Simulation summary

r2SCAN predicts that Y2Cu3AgAl4 (P-4m2) has a volume-normalised absorption cross-section of a small spherical particle in water over 400–700 nm of 25 μm²/μm³ and a volume-normalised absorption cross-section of a small spherical particle in water over 700–1350 nm of 4.7 μm²/μm³.

r²SCAN+rVV10 gives Cs2AgTaS4 (Fddd) an absolute value of the nuclear quadrupole coupling constant of sulfur of 7.74 MHz and a position of the highest-frequency peak in the sulfur NQR spectrum of 3.92 MHz.

HSE06 gives aragonite-type PbCO3 a calculated lowest direct bandgap of 4.71 eV, a calculated band gap with SOC of 4.36 eV and a calculated direct gap Eg,dir with spin-orbit coupling included of 4.44 eV. Experimentally, PbCO3 (Pnma) has a band gap of 4.4 eV.

r2SCAN predicts that hexagonal K2SiF6 has an effective mass of electrons of 0.56 m_e.

r2SCAN gives Nb3MnMg4N8 (#166) an EFG tensor eigenvalue Vzz for Mn of 1.22 ×10²¹ V/m², a Mn quadrupolar asymmetry parameter ηQ of 0.00, an absolute value of the nuclear quadrupole coupling constant of manganese of 9.74 MHz, a position of the highest-frequency peak in the manganese NQR spectrum of 2.92 MHz, an EFG tensor eigenvalue Vzz for Nb of 2.81 ×10²¹ V/m² and a Nb quadrupolar asymmetry parameter ηQ of 0.52.

r²SCAN+rVV10 gives PtY8Ge3Te4 (#166) an interband ε2 at 3 eV of 10 and an interband ε2 at 5 eV of 9.6.

r2SCAN gives YSc4Ru5 (P4/mmm) an incompressibility of 144 GPa.

r²SCAN+rVV10 gives ordered Cs1.5Li0.5MgBr4 (#164) an absolute value of the nuclear quadrupole coupling constant of magnesium of 5.14 MHz and a position of the highest-frequency peak in the magnesium NQR spectrum of 1.54 MHz.

HSE06 gives Hg2AgBS4 (#31) a calculated bandgap of 1.64 eV.

r2SCAN gives MgCu2-type Al2Lu (remark: metallic, and in good metals electrons carry most of the heat) an electronic part of the thermal conductivity at 300 K derived from the electrical resistivity via the W–F law of 35 W/(m·K), a Pugh ratio (K/G) of 1.26, a vl of 5.32 km/s, a shear-wave speed cs of 3.30 km/s, an average acoustic velocity of 3.64 km/s, a ΘD of 406 K and a minimum lattice thermal conductivity of 0.93 W/(m·K). As measured, it has a Debye temperature of 269 K (MgCu2 type, from Bloch-Grüneisen fit to resistivity, Bloch-Grüneisen resistivity fit).

r²SCAN+U gives SrMgMnP2O8 (#2) a V/N of 12.1 Å^3/atom.

HSE06 predicts that Co2CrScSb2 (#31) has a calculated bandgap of 0.00 eV.